{"compound": "monoclinic RuPS", "space_group": "#14", "method": "r²SCAN shifted to the HSE06 gap", "static refractive index n(0)": 3.87, "clamped-ion dielectric permittivity ε(∞)": 15.0, "refractive index at 589 nm": 4.64, "Δn(λ → ∞)": 0.097, "589 nm birefringence": 0.826, "optical absorption edge at 1 μm⁻¹ (direct transitions only) [eV]": 1.82}
{"compound": "tetragonal GdLuV2O8", "space_group": "#119", "method": "r2SCAN", "formation energy per atom [eV/atom]": -3.24}
{"compound": "tetragonal Y2Rh4Zn2B", "space_group": "#139", "method": "r2SCAN", "shortest Rh–B bond length [Å]": 2.09, "shortest Zn–B bond length [Å]": 2.30, "shortest Y–Rh bond length [Å]": 2.87}
{"compound": "hexagonal CaAlAsO", "space_group": "#186", "method": "r2SCAN", "hole effective mass m_h* in the (001) plane [m₀]": 0.47, "hole effective mass along the c axis [m₀]": 4.9}
{"compound": "trigonal NaTlZrF6", "space_group": "#163", "method": "r2SCAN", "average Bader volume per Na atom [Å3]": 8.3, "average Bader volume per Tl atom [Å3]": 32.8, "average Bader volume per Zr atom [Å3]": 9.9, "average Bader volume per F atom [Å3]": 18.2}
{"compound": "triclinic Fr2CuCr4O14·2H2O", "space_group": "#2", "method": "HSE06", "calculated E_g (direct) [eV]": 3.81, "calculated fundamental gap including spin–orbit effects [eV]": 3.80}
{"compound": "In6Sn", "space_group": "R-3", "method": "r2SCAN", "V/N [A^3/atom]": 26.9}
{"compound": "orthorhombic Sr2ZnSb2", "space_group": "#72", "method": "r²SCAN+rVV10", "electron DOS effective mass [m₀]": 0.57, "effective density of states in the conduction band at 300 K [cm⁻³]": 1.1e+19, "splitting between the lowest and second-lowest conduction bands [eV]": 0.55, "m_h* [m₀]": 0.47, "hole DOS effective mass [m₀]": 0.61, "300 K effective density of valence-band states N_V [cm⁻³]": 1.2e+19}
{"compound": "monoclinic Na2Cd3Si3O10", "space_group": "#15", "method": "r²SCAN shifted to the HSE06 gap", "refractive index at 40° from [001] at a wavelength of 589 nm": 1.70, "RI at 589 nm (along b)": 1.71, "n (λ = 589 nm, E at 44° to a)": 1.73}
{"compound": "triclinic C10H6N2O2", "space_group": "#2", "method": "r²SCAN+rVV10", "N 2p electron count per atom (filled states)": 3.5, "occupied N 2p band center relative to the valence band maximum [eV]": -3.26}
{"compound": "KCaMnCl6", "space_group": "C2/c", "method": "r²SCAN+U+rVV10", "mean Bader charge on potassium atoms [e]": 0.87, "mean Bader charge on calcium atoms [e]": 1.60, "mean Bader charge on manganese atoms [e]": 1.63, "mean Bader charge on chlorine atoms [e]": -0.68}
{"compound": "triclinic Na2Ni2ZrS4", "space_group": "#2", "method": "r2SCAN", "V_zz at the Na nucleus [×10²¹ V/m²]": -0.41, "(V_xx − V_yy)/V_zz at the Na site": 0.43, "magnitude of C_Q(Na) [MHz]": 1.04, "frequency of the uppermost Na NQR line [MHz]": 0.534, "V_zz at the Ni nucleus [×10²¹ V/m²]": 6.80, "(V_xx − V_yy)/V_zz at the Ni site": 0.08}
{"compound": "orthorhombic Ca3Pd2Ag", "space_group": "#65", "method": "r2SCAN", "L*": 87, "CIE 1976 a* coordinate": 1, "CIELAB b*": 16, "CIE 1976 a,b chroma": 16}
{"compound": "orthorhombic LaYPd4", "space_group": "#63", "method": "r2SCAN", "formation energy per atom [eV/atom]": -0.86}
{"compound": "Ruddlesden–Popper NaPrTiO4", "method": "r²SCAN shifted to the HSE06 gap", "static refractive index n(0)": 2.00, "clamped-ion dielectric permittivity ε(∞)": 4.00, "refractive index at 589 nm": 2.04, "Δn(λ → ∞)": 0.061, "589 nm birefringence": 0.060, "constringence": 33}
{"compound": "Ca8IrPd2", "space_group": "Cm", "method": "r2SCAN", "density of states at the Fermi level with spin-orbit coupling [per eV per atom]": 0.54}
{"compound": "CsYZnTe2Se", "space_group": "Cmcm", "method": "r²SCAN+rVV10", "Cs 5p electron count per atom (filled states)": 6.0, "occupied Cs 5p band center relative to the valence band maximum [eV]": -8.43, "Y 4d electron count per atom (filled states)": 1.9, "Zn 3d electron count per atom (filled states)": 10, "occupied Zn 3d band center relative to the valence band maximum [eV]": -6.89, "Te 5s electron count per atom (filled states)": 1.8}
{"compound": "cubic Rh2AuIn", "space_group": "#225", "method": "r2SCAN", "total magnetic moment per atom [μB per atom]": 0.17}
{"compound": "CaAg6Ga6", "space_group": "Immm", "method": "r2SCAN", "orbital-resolved DOS at E_F for Ca 3d (eV⁻¹ per Ca atom)": 0.40, "orbital-resolved DOS at E_F for Ag 4d (eV⁻¹ per Ag atom)": 0.053, "orbital-resolved DOS at E_F for Ga 4s (eV⁻¹ per Ga atom)": 0.094, "orbital-resolved DOS at E_F for Ga 4p (eV⁻¹ per Ga atom)": 0.28}
{"compound": "monoclinic Sc8PtZn2", "space_group": "#12", "method": "r2SCAN", "second-order elastic constant C46 [GPa]": -0.1}
{"compound": "monoclinic BP4S3Br3", "space_group": "#11", "method": "r²SCAN+rVV10", "formation energy per atom [eV/atom]": -0.32}
{"compound": "monoclinic Tl3Tb2HoTe6", "space_group": "#12", "method": "r²SCAN+rVV10", "m_e*[100] [m₀]": 0.38, "electron effective mass along [010] [m₀]": 0.40, "out-of-plane (⊥ ab) electron effective mass m* [m₀]": 5.0}
{"compound": "cubic Rb2MnSnBr6", "space_group": "#225", "method": "r²SCAN+U+rVV10", "electron DOS effective mass [m₀]": 0.87, "effective density of states in the conduction band at 300 K [cm⁻³]": 2.1e+19, "ΔE to next CB (same spin) [eV]": 0.56, "m_h* [m₀]": 1.1, "hole DOS effective mass [m₀]": 2.2, "300 K effective density of valence-band states N_V [cm⁻³]": 8.2e+19}
{"compound": "orthorhombic ScMgZnSn", "space_group": "#47", "method": "r2SCAN", "R(450 nm) [%]": 58, "R(550 nm) [%]": 59, "R(633 nm) [%]": 57, "R(650 nm) [%]": 56}
{"compound": "orthorhombic ZrMnSi", "space_group": "#62", "method": "r2SCAN", "formation energy per atom [eV/atom]": -0.77}
{"compound": "orthorhombic ordered Ta1.5Nb1.5Ru", "space_group": "#71", "method": "r2SCAN", "(ρλ)_max (worst transport axis) [×10⁻¹⁶ Ω m²]": 20.4}
{"compound": "monoclinic CoOF3", "space_group": "#12", "method": "r²SCAN+U+rVV10", "second-order elastic constant C11 [GPa]": 144, "second-order elastic constant C12 [GPa]": 91.5, "second-order elastic constant C13 [GPa]": 7.5, "second-order elastic constant C22 [GPa]": 154, "second-order elastic constant C23 [GPa]": 13.1, "second-order elastic constant C33 [GPa]": 36.2}
{"compound": "rhombohedral RbIn2AcCl6", "space_group": "#146", "method": "r²SCAN+rVV10", "V/N [A^3/atom]": 33.0}
{"compound": "monoclinic Mn2GeCl6", "space_group": "#12", "method": "r²SCAN+U+rVV10 shifted to the HSE06 gap", "optical absorption edge at 1 μm⁻¹ (direct transitions only) [eV]": 4.38, "calculated optical absorption onset relative to E_g [eV]": 0.01, "optical absorption edge at 10 μm⁻¹ (direct transitions only) [eV]": 4.44, "direct absorption coefficient at 589 nm [per μm]": 0.00, "maximum theoretical PV efficiency for a 0.5-micrometer-thick absorber (direct absorption only) [%]": 0.0}
{"compound": "monoclinic Cs2KVI6", "space_group": "#12", "method": "r²SCAN+U+rVV10", "electron DOS effective mass [m₀]": 3.6, "effective density of states in the conduction band at 300 K [cm⁻³]": 1.7e+20, "ΔE to next CB (same spin) [eV]": 0.94, "energy offset to the CBM of the other spin channel [eV]": 1.26, "m_h* [m₀]": 1.7, "hole DOS effective mass [m₀]": 3.5}
{"compound": "orthorhombic ordered Mg0.5Cd0.5Se", "space_group": "#31", "method": "r²SCAN+rVV10", "shortest Mg–Se bond length [Å]": 2.56, "shortest Cd–Se bond length [Å]": 2.59}
{"compound": "C5H16Cl2O9P2Zn", "space_group": "P-1", "method": "r²SCAN+rVV10", "electron DOS effective mass [m₀]": 9.7, "effective density of states in the conduction band at 300 K [cm⁻³]": 7.6e+20, "splitting between the lowest and second-lowest conduction bands [eV]": 0.00, "m_h* [m₀]": 19, "hole DOS effective mass [m₀]": 12, "300 K effective density of valence-band states N_V [cm⁻³]": 1e+21}